Calculated properties

interstitial hydrogen close to the interface of nitridated SiO2 on the polar faces of 4H-SiC, in amorphous SiO2, 3.5 Å from interface 1 (nitrided SiO2 on Si-face 4H-SiC(0001)), bonded to 1 C for q = +1 and 1 Si for q = -1 by r²SCAN (remark: one site in one model; its depth differs with its charge; the same calculation in HSE06 missed its lab check) -> effective correlation energy U (charge 0) -3.24 eV